Calculated properties

A Ga atom (neighbours O at 1.81, 1.87 and 1.87 Å; H at 1.61 Å; nearest metal Zn at 3.03 Å; 1.61 Å from the defect) at an O vacancy holding one H (charge -1; as H on metal; the missing O was bonded to 2 Ga and 1 Zn; nearest metals Zn at 1.7 Å, Ga at 1.7 Å, Ga at 2.9 Å, Ga at 3.5 Å and In at 3.8 Å) in a-InGaZnO4 at a low density of 4.75 g/cm³ was studied in HSE06 ΔSCF on r²SCAN geometries (remark: not checked against measurements; a learned potential made the glass; metals trap two of the electrons, and in HSE06 such forms are almost never as stable as charge +1; without the cell's charged background, about 0.2 eV higher per unit of positive charge), where its ΔE_B(Ga 2p) with respect to the pristine-film Ga average equals -0.24 eV.

A Ga atom (neighbours O at 1.94, 1.95, 1.95 and 2.05 Å; H at 1.62 Å; nearest metal Ga at 2.93 Å; 1.62 Å from the defect) at an O vacancy holding one H (charge -1; as H on metal; the missing O was bonded to 3 Ga; nearest metals Ga at 1.6 Å, Ga at 1.9 Å, Ga at 2.4 Å, Ga at 3.2 Å and Ga at 3.5 Å) in non-crystalline Ga2O3 was studied in HSE06 ΔSCF on r²SCAN geometries (remark: not checked against measurements; a learned potential made the glass; metals trap two of the electrons, and in HSE06 such forms are almost never as stable as charge +1; without the cell's charged background, about 0.2 eV higher per unit of positive charge), where its ΔE_B(Ga 2p) with respect to the pristine-film Ga average equals 0.16 eV.

Within r²SCAN ΔSCF, a Ga atom (neighbours O at 1.80, 1.88, 1.88 and 1.92 Å; nearest metal In at 2.91 Å) in amorphous 5:1:3 indium-gallium-zinc oxide (pristine structure from quench run 1) (remark: not checked against measurements; a learned potential made the glass) is found to have a ΔE_B(Ga 2p) with respect to the pristine-film Ga average of 0.17 eV.

Within r²SCAN ΔSCF, a Ga atom (neighbours O at 1.83, 1.96, 1.98 and 2.05 Å; H at 1.67 Å; nearest metal Zn at 2.99 Å; 1.67 Å from the defect) at an O vacancy holding one H (charge -1; as H on metal; the missing O was bonded to 3 Ga; nearest metals Ga at 1.8 Å, Ga at 2.0 Å, Ga at 2.3 Å, In at 2.8 Å and Ga at 2.9 Å) in amorphous In-Ga-Zn oxide (In:Ga:Zn = 1:4:1) (remark: not checked against measurements; a learned potential made the glass; metals trap two of the electrons, and in HSE06 such forms are almost never as stable as charge +1; includes a lasting rearrangement of the glass; without the cell's charged background, about 0.2 eV higher per unit of positive charge) is found to have a ΔE_B(Ga 2p) with respect to the pristine-film Ga average of 0.34 eV.